TaSi4C5 (P3m1), Sb_{Si} (site 1 of 4), 1 in 16 by GFN1-xTB (tight binding) (remark: doubtful: the average over energy may be far from the value at the Fermi level itself, and can even change the other way) => density of electronic states g(E) within roughly 0.4 eV on either side of the Fermi level 0.214 states/eV per atom
CdO (Fm-3m) by PBE => density of electronic states g(E) within roughly 0.4 eV on either side of the Fermi level 0.046 states/eV per atom
CrTiC2 (R-3m), N_{C}, 1 in 14 by PBE (remark: doubtful) => density of electronic states g(E) within roughly 0.4 eV on either side of the Fermi level 0.520 states/eV per atom, spin polarization near the Fermi level -0.35 %, largest single-site spin moment (m_max) 1.199 Bohr magnetons
WZr2Hf2C5 (R-3m), N_{C} (next to 6 Zr), 20% N by PBEsol => density of electronic states g(E) within roughly 0.4 eV on either side of the Fermi level 0.265 states/eV per atom
Ga2TiHfAs2 (C2) by PBEsol => density of electronic states g(E) within roughly 0.4 eV on either side of the Fermi level 0.336 states/eV per atom
Si2CGe (Pmm2), Li substituting for Si (next to 2 Ge and 2 Si), 1 in 16 by PBEsol => density of electronic states g(E) within roughly 0.4 eV on either side of the Fermi level 0.279 states/eV per atom
Al2CoIr (P4/mmm), Au_{Co}, 12.5% Au by PBEsol => density of electronic states g(E) within roughly 0.4 eV on either side of the Fermi level 0.376 states/eV per atom, spin polarization near the Fermi level 4.01 %, total spin magnetic moment of the cell 1.206 Bohr magnetons, largest single-site spin moment (m_max) 0.288 Bohr magnetons
VTaTe4Se4 (P2) by TPSS => density of electronic states g(E) within roughly 0.4 eV on either side of the Fermi level 0.300 states/eV per atom, spin polarization near the Fermi level 2.89 %, largest single-site spin moment (m_max) 0.759 Bohr magnetons